Simulation summary

compound & space group & system & functional & remark & result \\
\hline
Co2AgCu4 & R3m, rhombohedral & - & DFT-PBEsol & - & formation energy per atom 0.2 eV atom⁻¹ \\
Sc4As2PS & Imma, orthorhombic & - & DFT-HSE06 & - & DOS near E_F (about ±0.4 eV) 0.207 states/eV per atom \\
Pb3S2Te & P-1, triclinic & I dopant on a Te site, site fraction 1/4 & r²SCAN+rVV10 & doubtful: it includes the strain energy of another functional's geometry & ΔE_sub 0.1 eV \\
SrIn5 & Cmmm, orthorhombic & - & DFT-HSE06 & doubtful: it includes the strain energy of another functional's geometry & formation energy per atom -0.2 eV atom⁻¹ \\